| compound | space group | case | theory | remark | result |
|---|---|---|---|---|---|
| monoclinic HfO2 | P21/c | Sn on Hf's site next to W on Hf's site, charge +2 | r²SCAN | - | Bader charge of O (one atom 1.1 Å from the defect's centre) -1.21 e; Bader charge of O (one atom 1.5 Å from the defect's centre) -1.21 e; Bader charge of O (one atom 2.4 Å from the defect's centre) -1.15 e; Bader charge of O (one atom 2.5 Å from the defect's centre) -1.32 e; Bader charge of O (mean over 2 atoms 2.8 Å from the defect's centre) -1.33 e; Bader charge of O (one atom 3.0 Å from the defect's centre, the lower in value of 2 sorts there) -1.29 e |
| monoclinic ZrO<sub>2</sub> | - | (Al<sub>Zr</sub>–Ta<sub>Zr</sub>) defect complex, defect charge of 0 | r²SCAN | - | Bader charge of O (one atom 3.0 Å from the defect's centre) -1.39 e; Bader charge of O (one atom 3.1 Å from the defect's centre, the lower in value of 2 sorts there) -1.38 e; Bader charge of O (one atom 3.1 Å from the defect's centre, the higher in value of 2 sorts there) -1.27 e; Bader charge of Zr (one atom 3.1 Å from the defect's centre) 2.67 e; Bader charge of O (one atom 3.2 Å from the defect's centre) -1.33 e; Bader charge of O (one atom 3.7 Å from the defect's centre) -1.40 e |
| α-cristobalite SiO<sub>2</sub>(101) surface with 4.9 single silanol groups per nm² | - | surface O atom (bonded to Si, and to Si of the adsorbate; level with the adsorbate-free surface's top heavy atom) beside the adsorbed product of the step O-SiH2I* + O3 → O-SiHI(OOOH)* (earlier: SiH2I2 binds at O-H and loses I as HI), surface concentration Γ = 0.61 nm⁻² | r2SCAN on r2SCAN+rVV10 geometries | the product may have lower forms | Bader charge of O (ground state) -1.63 e; Bader charge of O (with the core hole, counting its charge) -0.92 e |